First-principles data

Se2S (space group C2) by r2SCAN+rVV10 → vibrational free energy at 50 K 29 meV per atom, vibrational free energy at 100 K 23 meV per atom, vibrational free energy at 200 K -1 meV per atom, vibrational free energy at 298 K -36 meV per atom, vibrational free energy at 600 K -185 meV per atom, vibrational free energy at 1000 K -441 meV per atom
NaBaAlS3 (space group Pnma) by r2SCAN → vibrational free energy at 50 K 37 meV per atom, vibrational free energy at 100 K 33 meV per atom, vibrational free energy at 200 K 15 meV per atom, vibrational free energy at 298 K -14 meV per atom, vibrational free energy at 600 K -142 meV per atom, vibrational free energy at 1000 K -372 meV per atom
tetragonal Cr2As (space group P4/nmm) by r2SCAN → vibrational free energy at 50 K 31 meV per atom, vibrational free energy at 100 K 28 meV per atom, vibrational free energy at 200 K 10 meV per atom, vibrational free energy at 298 K -18 meV per atom, vibrational free energy at 600 K -148 meV per atom, vibrational free energy at 1000 K -381 meV per atom
trigonal YHfSbO6 (space group P-31c) by r2SCAN → vibrational free energy at 50 K 67 meV per atom, vibrational free energy at 100 K 66 meV per atom, vibrational free energy at 200 K 57 meV per atom, vibrational free energy at 298 K 41 meV per atom, vibrational free energy at 600 K -45 meV per atom, vibrational free energy at 1000 K -213 meV per atom
tetragonal Ba2HfO4 (space group I4/mmm) by r2SCAN → vibrational free energy at 50 K 46 meV per atom, vibrational free energy at 100 K 43 meV per atom, vibrational free energy at 200 K 28 meV per atom, vibrational free energy at 298 K 3 meV per atom, vibrational free energy at 600 K -112 meV per atom, vibrational free energy at 1000 K -323 meV per atom
monoclinic K2TiS3 (space group C2/c) by r2SCAN+rVV10 → vibrational free energy at 50 K 34 meV per atom, vibrational free energy at 100 K 29 meV per atom, vibrational free energy at 200 K 9 meV per atom, vibrational free energy at 298 K -21 meV per atom, vibrational free energy at 600 K -156 meV per atom, vibrational free energy at 1000 K -395 meV per atom
orthorhombic CsNiPdF5 (space group Imma) by r2SCAN+U → vibrational free energy at 50 K 45 meV per atom, vibrational free energy at 100 K 41 meV per atom, vibrational free energy at 200 K 24 meV per atom, vibrational free energy at 298 K -2 meV per atom, vibrational free energy at 600 K -122 meV per atom, vibrational free energy at 1000 K -339 meV per atom
cubic HfFeRuSn (space group F-43m) by r2SCAN → vibrational free energy at 50 K 32 meV per atom, vibrational free energy at 100 K 29 meV per atom, vibrational free energy at 200 K 12 meV per atom, vibrational free energy at 298 K -15 meV per atom, vibrational free energy at 600 K -143 meV per atom, vibrational free energy at 1000 K -371 meV per atom
Cs4CaNi3F12 (space group R-3m) by r2SCAN+U → vibrational free energy at 50 K 39 meV per atom, vibrational free energy at 100 K 36 meV per atom, vibrational free energy at 200 K 19 meV per atom, vibrational free energy at 298 K -8 meV per atom, vibrational free energy at 600 K -131 meV per atom, vibrational free energy at 1000 K -353 meV per atom
Aurivillius-phase SrBi2Ta2O9 (space group Cmc2_1) by r2SCAN → vibrational free energy at 50 K 58 meV per atom, vibrational free energy at 100 K 55 meV per atom, vibrational free energy at 200 K 42 meV per atom, vibrational free energy at 298 K 21 meV per atom, vibrational free energy at 600 K -80 meV per atom, vibrational free energy at 1000 K -272 meV per atom
monoclinic K2VO2(PO4) (space group P2_1/c) by r2SCAN → vibrational free energy at 50 K 75 meV per atom, vibrational free energy at 100 K 73 meV per atom, vibrational free energy at 200 K 60 meV per atom, vibrational free energy at 298 K 40 meV per atom, vibrational free energy at 600 K -56 meV per atom, vibrational free energy at 1000 K -236 meV per atom
CsRb2Bi (space group Fm-3m) by r2SCAN+rVV10 → vibrational free energy at 50 K 6 meV per atom, vibrational free energy at 100 K -8 meV per atom, vibrational free energy at 200 K -54 meV per atom, vibrational free energy at 298 K -111 meV per atom, vibrational free energy at 600 K -332 meV per atom, vibrational free energy at 1000 K -686 meV per atom
triclinic ScTi2VO6 (space group P1) by r2SCAN+U → vibrational free energy at 50 K 69 meV per atom, vibrational free energy at 100 K 68 meV per atom, vibrational free energy at 200 K 62 meV per atom, vibrational free energy at 298 K 49 meV per atom, vibrational free energy at 600 K -28 meV per atom, vibrational free energy at 1000 K -185 meV per atom
tetragonal Dy5Ni2Sb (space group I4/mcm) by r2SCAN → vibrational free energy at 50 K 17 meV per atom, vibrational free energy at 100 K 9 meV per atom, vibrational free energy at 200 K -22 meV per atom, vibrational free energy at 298 K -64 meV per atom, vibrational free energy at 600 K -239 meV per atom, vibrational free energy at 1000 K -531 meV per atom
PdF2-type MgF2 by r2SCAN → vibrational free energy at 50 K 60 meV per atom, vibrational free energy at 100 K 59 meV per atom, vibrational free energy at 200 K 51 meV per atom, vibrational free energy at 298 K 36 meV per atom, vibrational free energy at 600 K -49 meV per atom, vibrational free energy at 1000 K -218 meV per atom
hexagonal Eu2PdSi3 (space group P6/mmm) by r2SCAN → vibrational free energy at 50 K 34 meV per atom, vibrational free energy at 100 K 30 meV per atom, vibrational free energy at 200 K 11 meV per atom, vibrational free energy at 298 K -19 meV per atom, vibrational free energy at 600 K -151 meV per atom, vibrational free energy at 1000 K -386 meV per atom
rhombohedral HgP2 (space group R3m) by r2SCAN+rVV10 → vibrational free energy at 50 K 35 meV per atom, vibrational free energy at 100 K 27 meV per atom, vibrational free energy at 200 K 1 meV per atom, vibrational free energy at 298 K -36 meV per atom, vibrational free energy at 600 K -188 meV per atom, vibrational free energy at 1000 K -447 meV per atom
orthorhombic ZnPt3O6 (space group Cmmm) by r2SCAN → vibrational free energy at 50 K 72 meV per atom, vibrational free energy at 100 K 71 meV per atom, vibrational free energy at 200 K 62 meV per atom, vibrational free energy at 298 K 46 meV per atom, vibrational free energy at 600 K -37 meV per atom, vibrational free energy at 1000 K -201 meV per atom
hexagonal DyAgSn (space group P6_3mc) by r2SCAN → vibrational free energy at 50 K 19 meV per atom, vibrational free energy at 100 K 13 meV per atom, vibrational free energy at 200 K -15 meV per atom, vibrational free energy at 298 K -54 meV per atom, vibrational free energy at 600 K -219 meV per atom, vibrational free energy at 1000 K -498 meV per atom
HfZrSeS5 (space group Pm) by r2SCAN+rVV10 → vibrational free energy at 50 K 41 meV per atom, vibrational free energy at 100 K 38 meV per atom, vibrational free energy at 200 K 23 meV per atom, vibrational free energy at 298 K -2 meV per atom, vibrational free energy at 600 K -119 meV per atom, vibrational free energy at 1000 K -333 meV per atom
C12H8MnN2O4 (space group C2/c) by r2SCAN+rVV10 → vibrational free energy at 50 K 189 meV per atom, vibrational free energy at 100 K 188 meV per atom, vibrational free energy at 200 K 182 meV per atom, vibrational free energy at 298 K 173 meV per atom, vibrational free energy at 600 K 123 meV per atom, vibrational free energy at 1000 K 18 meV per atom
CsFeMo2O8 (space group P-3) by r2SCAN+U → vibrational free energy at 50 K 66 meV per atom, vibrational free energy at 100 K 63 meV per atom, vibrational free energy at 200 K 49 meV per atom, vibrational free energy at 298 K 27 meV per atom, vibrational free energy at 600 K -76 meV per atom, vibrational free energy at 1000 K -267 meV per atom
orthorhombic BaB2S3O13 (space group Pnma) by r2SCAN → vibrational free energy at 50 K 107 meV per atom, vibrational free energy at 100 K 105 meV per atom, vibrational free energy at 200 K 98 meV per atom, vibrational free energy at 298 K 84 meV per atom, vibrational free energy at 600 K 16 meV per atom, vibrational free energy at 1000 K -123 meV per atom
monoclinic Na2Zn(PO4)(OH) (space group P2_1/c) by r2SCAN → vibrational free energy at 50 K 98 meV per atom, vibrational free energy at 100 K 96 meV per atom, vibrational free energy at 200 K 86 meV per atom, vibrational free energy at 298 K 70 meV per atom, vibrational free energy at 600 K -14 meV per atom, vibrational free energy at 1000 K -176 meV per atom